compound	symmetry	case	functional	remark	result
Sb₂Sr (110)	P2₁/m	12.7 Å thick film	EV93	-	mean density of states in a window of roughly ±0.2 eV centred on E_F 0.470 states/eV per atom
InAlSe2	P-1	(100) surface, 14.8 Å film	WC	-	ionisation energy 4.8 eV
ordered Cd₀.₆Hg₀.₄Te	Cm	Cdᵢ⁰ defect, pure-element reservoirs, 30-atom supercell	r²SCAN+D3(BJ)+SOC	doubtful: it includes the strain energy of another functional's geometry	E_f 0.6 eV
O3-sodium titanium disulfide	-	-	r²SCAN	-	ΔH_f -1.6 eV/atom
A15 GeV₃	-	Cr_Ge defect, substitution level 1/8	r²SCAN	-	mean density of states in a window of roughly ±0.4 eV centred on E_F 1.099 states/eV per atom
AlCo₂Ni (100)	I4̄m2	7.3 Å thick film	LDA	-	WF 5.0 eV
Hf2VN3	P-3m1	W substituting for V, 1 in 4	optB88-vdW	doubtful	mean density of states in a window of roughly ±0.4 eV centred on E_F 0.524 states/eV per atom
GeNbSc (001)	I4/mmm	22.2 Å thick film	HSE	-	WF 2.9 eV